DFT results

dissociation of adsorbed SiBrI into SiBr* and I* on Si-terminated t-MoSi2(112) (tetragonal) by harmonic transition-state theory on rev-vdW-DF2 (remark: this method missed its lab check on barriers) → log10 kf(200 °C) in s⁻¹ 11.7, log10 kf(300 °C) in s⁻¹ 11.8, log10 kf(400 °C) in s⁻¹ 11.9
H2(a) → 2 H(a) over Ru(10-15) predosed with O to 11.8 atoms/nm², 1.35 nm² surface supercell by harmonic transition-state theory on rev-vdW-DF2 (remark: this method missed its lab check on clean surfaces' barriers; the search may have missed a lower arrangement of the layer; no saddle, and the path may rise further) → log10 kf(200 °C) in s⁻¹ 11.8, log10 kf(300 °C) in s⁻¹ 12.0, log10 kf(400 °C) in s⁻¹ 12.1, log10(k_rev/s⁻¹) at 300 °C, per site at unit coverages 13.1, log10 of the unblocked reaction probability per gas-surface encounter at 300 °C (no blocking by the layer) -0.5
Cl atom transfer from adsorbed Al(CH3)Cl to the Al-terminated θ-CuAl2(001) surface, leaving Al(CH3)* by harmonic transition-state theory on r2SCAN+rVV10//rev-vdW-DF2 (remark: the same calculation in rev-vdW-DF2 missed its lab check on barriers) → log10 kf(200 °C) in s⁻¹ 7.4, log10 kf(300 °C) in s⁻¹ 8.4, log10 kf(400 °C) in s⁻¹ 9.1, log10(k_rev/s⁻¹) at 300 °C, per site at unit coverages 9.4
surface reaction cyclo[C(CHCH3)CCHCHCH](ads) → cyclo[C(CCH3)CCHCHCH](ads) + H(ads) on NiSi(111) with mixed Ni/Si termination by harmonic transition-state theory on optB88-vdW//rev-vdW-DF2 (remark: the same calculation in rev-vdW-DF2 missed its lab check on barriers) → log10 kf(200 °C) in s⁻¹ 3.5, log10 kf(300 °C) in s⁻¹ 5.4, log10 kf(400 °C) in s⁻¹ 6.7, log10(k_rev/s⁻¹) at 300 °C, per site at unit coverages 5.1
the reaction SiF4* → SiF3* + F* on Ir(111) by harmonic transition-state theory on rev-vdW-DF2 (remark: this method missed its lab check on barriers) → log10 kf(200 °C) in s⁻¹ 1.5, log10 kf(300 °C) in s⁻¹ 3.3, log10 kf(400 °C) in s⁻¹ 4.6, log10(k_rev/s⁻¹) at 300 °C, per site at unit coverages 7.8, log10 of the reaction probability per incident gas molecule at 300 °C -9.9
elementary step CH2NCH* + * → CH2NC* + H* on Cu(111) by harmonic transition-state theory on optB88-vdW//rev-vdW-DF2 (remark: the same calculation in rev-vdW-DF2 missed its lab check on barriers) → log10 kf(200 °C) in s⁻¹ 6.1, log10 kf(300 °C) in s⁻¹ 7.6, log10 kf(400 °C) in s⁻¹ 8.6, log10(k_rev/s⁻¹) at 300 °C, per site at unit coverages 6.2
the reaction MoOBr* → MoO* + Br* on Mo/N-terminated β-Mo2N(001) by harmonic transition-state theory on optB88-vdW//rev-vdW-DF2 (remark: the same calculation in rev-vdW-DF2 missed its lab check on barriers; the saddle has no imaginary mode on a rigid slab) → log10 kf(200 °C) in s⁻¹ 5.1, log10 kf(300 °C) in s⁻¹ 6.5, log10 kf(400 °C) in s⁻¹ 7.4, log10(k_rev/s⁻¹) at 300 °C, per site at unit coverages 11.7
rearrangement of adsorbed Ta(NH2)I4 to adsorbed Ta(HI)(NH)I3 on the N-terminated (10-11) surface of ε-TaN by harmonic transition-state theory on r2SCAN+rVV10//rev-vdW-DF2 (remark: the same calculation in rev-vdW-DF2 missed its lab check on barriers; the barrier may be far too high, as the path may not begin at the reactant's lowest pose; only an estimate, as no saddle converged; a reactant or product has no intact minimum) → log10 kf(200 °C) in s⁻¹ -19.9, log10 kf(300 °C) in s⁻¹ -13.9, log10 kf(400 °C) in s⁻¹ -9.7
CH3CC* → CH2CC* + H* on the Si-terminated NbSi2(10-12) surface by harmonic transition-state theory on optB88-vdW//rev-vdW-DF2 (remark: the same calculation in rev-vdW-DF2 missed its lab check on barriers) → log10 kf(200 °C) in s⁻¹ 1.1, log10 kf(300 °C) in s⁻¹ 3.1, log10 kf(400 °C) in s⁻¹ 4.6, log10(k_rev/s⁻¹) at 300 °C, per site at unit coverages 5.4
surface reaction WOCl4(ads) + AlH2(ads) → WOCl3(ads) + AlH2Cl(ads) on W(110) by harmonic transition-state theory on optB88-vdW//rev-vdW-DF2 (remark: the same calculation in rev-vdW-DF2 missed its lab check on barriers; close to its periodic image, so may depend on the cell's size; the barrier may be far too high, as the path may not begin at the reactant's lowest pose; only an estimate, as no saddle converged) → log10 of the forward rate constant in s⁻¹ at 200 °C, per site at unit coverages 7.1, log10 of the forward rate constant in s⁻¹ at 300 °C, per site at unit coverages 8.2, log10 of the forward rate constant in s⁻¹ at 400 °C, per site at unit coverages 9.0, log10(k_rev/s⁻¹) at 300 °C, per site at unit coverages -3.1
loss of chlorine from SiCl3OCH(CH2N(CH3)2)(CH3)* to form SiCl2OCH(CH2N(CH3)2)(CH3)* and Cl* on the Si-terminated (111) facet of NiSi2 by harmonic transition-state theory on r2SCAN+rVV10//rev-vdW-DF2 (remark: the same calculation in rev-vdW-DF2 missed its lab check on barriers) → log10 kf(200 °C) in s⁻¹ 4.7, log10 kf(300 °C) in s⁻¹ 6.0, log10 kf(400 °C) in s⁻¹ 6.9, log10(k_rev/s⁻¹) at 300 °C, per site at unit coverages -2.5, log10 of the reaction probability per incident gas molecule at 300 °C -2.3
elementary step CNHC* + * → CNC* + H* on Ni(111) by harmonic transition-state theory on RPBE//rev-vdW-DF2 → log10 kf(200 °C) in s⁻¹ 0.9, log10 kf(300 °C) in s⁻¹ 3.0, log10 kf(400 °C) in s⁻¹ 4.5, log10(k_rev/s⁻¹) at 300 °C, per site at unit coverages 0.7
loss of one H atom from adsorbed AlH3 to the Al/Ir-terminated IrAl(110) surface, leaving AlH2* and H* by harmonic transition-state theory on RPBE//rev-vdW-DF2 (remark: a bond is so stretched that an adsorbate may be little more than its pieces) → log10 kf(200 °C) in s⁻¹ 12.3, log10 kf(300 °C) in s⁻¹ 12.5, log10 kf(400 °C) in s⁻¹ 12.6, log10(k_rev/s⁻¹) at 300 °C, per site at unit coverages 10.0
the reaction CH3OH* + Br* → CH3O* + HBr* on Mo(110) precovered with 5.3 Br per nm², 1.12 nm² cell by harmonic transition-state theory on r2SCAN+rVV10//rev-vdW-DF2 (remark: the same calculation in rev-vdW-DF2 missed its lab check on clean surfaces' barriers; the layer rearranges into a higher form than its reference, and a lower one may exist) → log10 of the forward rate constant in s⁻¹ at 200 °C, per site at unit coverages -1.4, log10 of the forward rate constant in s⁻¹ at 300 °C, per site at unit coverages 1.0, log10 of the forward rate constant in s⁻¹ at 400 °C, per site at unit coverages 2.8, log10(k_rev/s⁻¹) at 300 °C, per site at unit coverages 7.9
Al(CH3)2ClF* + RuF4* → Ru(CH3)F4* + Al(CH3)ClF* on RuAl(100) (Al termination) by harmonic transition-state theory on optB88-vdW//rev-vdW-DF2 (remark: the same calculation in rev-vdW-DF2 missed its lab check on barriers; the barrier may be too low, as DFT didn't follow the whole path) → log10 of the forward rate constant in s⁻¹ at 200 °C, per site at unit coverages 0.5, log10 of the forward rate constant in s⁻¹ at 300 °C, per site at unit coverages 2.3, log10 of the forward rate constant in s⁻¹ at 400 °C, per site at unit coverages 3.6, log10(k_rev/s⁻¹) at 300 °C, per site at unit coverages 5.6
AlCl2* → AlCl* + Cl* on the Al-terminated Al3Ta(110) surface by harmonic transition-state theory on rev-vdW-DF2 (remark: this method missed its lab check on barriers) → log10 kf(200 °C) in s⁻¹ 7.3, log10 kf(300 °C) in s⁻¹ 8.2, log10 kf(400 °C) in s⁻¹ 8.9, log10(k_rev/s⁻¹) at 300 °C, per site at unit coverages 12.7
the reaction cyclo[CH2CH2CH2CH2CH]* → cyclo[CH2CH2CH2CHCH]* + H* on Si-terminated C49-TiSi2(021) (axes a < c < b) by harmonic transition-state theory on optB88-vdW//rev-vdW-DF2 (remark: the same calculation in rev-vdW-DF2 missed its lab check on barriers; the barrier may be too low, as DFT didn't follow the whole path) → log10 kf(200 °C) in s⁻¹ -1.8, log10 kf(300 °C) in s⁻¹ 0.7, log10 kf(400 °C) in s⁻¹ 2.5, log10(k_rev/s⁻¹) at 300 °C, per site at unit coverages 2.1
the reaction Ti(N(CH3)2)* → Ti* + N(CH3)2* on N/Ti-terminated TiN(100) by harmonic transition-state theory on r2SCAN+rVV10//rev-vdW-DF2 (remark: the same calculation in rev-vdW-DF2 missed its lab check on barriers; an earlier saddle may be higher) → log10 kf(200 °C) in s⁻¹ -2.1, log10 kf(300 °C) in s⁻¹ 0.5, log10 kf(400 °C) in s⁻¹ 2.4, log10(k_rev/s⁻¹) at 300 °C, per site at unit coverages 12.9
the reaction SiF2I* → SiF2* + I* on Si-terminated PtSi(011) (axes b < a < c) by harmonic transition-state theory on RPBE//rev-vdW-DF2 → log10 kf(200 °C) in s⁻¹ 8.4, log10 kf(300 °C) in s⁻¹ 9.2, log10 kf(400 °C) in s⁻¹ 9.7, log10(k_rev/s⁻¹) at 300 °C, per site at unit coverages 6.8
reaction AlH2(Cp)* → AlH2* + (Cp)* on Al-terminated Al3Ti(110) by harmonic transition-state theory on optB88-vdW//rev-vdW-DF2 (remark: the same calculation in rev-vdW-DF2 missed its lab check on barriers; the saddle is mainly another motion than the bond's breaking) → log10 kf(200 °C) in s⁻¹ 5.3, log10 kf(300 °C) in s⁻¹ 6.7, log10 kf(400 °C) in s⁻¹ 7.7, log10(k_rev/s⁻¹) at 300 °C, per site at unit coverages 9.7, log10 of the reaction probability per incident gas molecule at 300 °C 0.0
SiBrCl3* → SiBrCl2* + Cl* on the Si-terminated Mo5Si3(110) surface by harmonic transition-state theory on RPBE//rev-vdW-DF2 (remark: the reactant is unbound in this method, so this means little) → log10 kf(200 °C) in s⁻¹ 3.9, log10 kf(300 °C) in s⁻¹ 5.4, log10 kf(400 °C) in s⁻¹ 6.4
reaction Hacac* → acac* + H* on Al/Sc-terminated Al3Sc(111), Hacac: acetylacetone (enol), acac: acetylacetonate by harmonic transition-state theory on optB88-vdW//rev-vdW-DF2 (remark: the same calculation in rev-vdW-DF2 missed its lab check on barriers) → log10 kf(200 °C) in s⁻¹ 9.0, log10 kf(300 °C) in s⁻¹ 9.6, log10 kf(400 °C) in s⁻¹ 10.0, log10(k_rev/s⁻¹) at 300 °C, per site at unit coverages -2.2, log10 of the reaction probability per incident gas molecule at 300 °C 0.0
BN* dissociation to B* and N* on γ-TiAl(110) with Al termination by harmonic transition-state theory on RPBE//rev-vdW-DF2 → log10 kf(200 °C) in s⁻¹ 4.0, log10 kf(300 °C) in s⁻¹ 5.6, log10 kf(400 °C) in s⁻¹ 6.8, log10(k_rev/s⁻¹) at 300 °C, per site at unit coverages 5.3
the reaction SiI2N(C(CH3)(NCH(CH3)2))(CH(CH3)2)* → SiIN(C(CH3)(NCH(CH3)2))(CH(CH3)2)* + I* on Si-terminated CoSi2(111) by harmonic transition-state theory on rev-vdW-DF2 (remark: this method missed its lab check on barriers) → log10 kf(200 °C) in s⁻¹ 12.1, log10 kf(300 °C) in s⁻¹ 12.2, log10 kf(400 °C) in s⁻¹ 12.3, log10(k_rev/s⁻¹) at 300 °C, per site at unit coverages 6.2
SiH3I* → SiH2I* + H* on the Si-terminated Mo3Si(110) surface by harmonic transition-state theory on optB88-vdW//rev-vdW-DF2 (remark: the same calculation in rev-vdW-DF2 missed its lab check on barriers; it probably has a faster way to split) → log10 kf(200 °C) in s⁻¹ 11.1, log10 kf(300 °C) in s⁻¹ 11.6, log10 kf(400 °C) in s⁻¹ 12.0, log10 of the reaction probability per incident gas molecule at 300 °C 0.0
loss of one H atom from adsorbed NH2NH to the Hf/N-terminated HfN(100) surface, leaving NHNH* and H* by harmonic transition-state theory on rev-vdW-DF2 (remark: this method missed its lab check on barriers; the program warned about an electronic state) → log10 kf(200 °C) in s⁻¹ 3.6, log10 kf(300 °C) in s⁻¹ 5.1, log10 kf(400 °C) in s⁻¹ 6.3, log10(k_rev/s⁻¹) at 300 °C, per site at unit coverages 1.2
elementary step CH3CO* + * → CH2CO* + H* on Co(0001) by harmonic transition-state theory on RPBE//rev-vdW-DF2 → log10 kf(200 °C) in s⁻¹ 4.6, log10 kf(300 °C) in s⁻¹ 6.0, log10 kf(400 °C) in s⁻¹ 7.0, log10(k_rev/s⁻¹) at 300 °C, per site at unit coverages 8.4
C2H2* dissociation to 2 CH* on Rh(111) pre-covered with 23.8 B atoms/nm², 1.01 nm² surface supercell by harmonic transition-state theory on r2SCAN+rVV10//rev-vdW-DF2 (remark: the same calculation in rev-vdW-DF2 missed its lab check on clean surfaces' barriers; the surface itself rearranges; the layer rearranges into a lower form than its reference; the layer has a lower arrangement that the search missed; counts from the reactant's rearranged layer; the top may be too high, as its layer is in a higher form than the reactant's; the slab's lower magnetic state isn't used) → log10 kf(200 °C) in s⁻¹ 1.0, log10 kf(300 °C) in s⁻¹ 3.0, log10 kf(400 °C) in s⁻¹ 4.5, log10(k_rev/s⁻¹) at 300 °C, per site at unit coverages -1.0